La3Au3Sb4 (space group I-43d), (211) surface, ending in Au over 2 Sb, from the bulk band edges by r²SCAN+rVV10 -> ionization potential 5.13 eV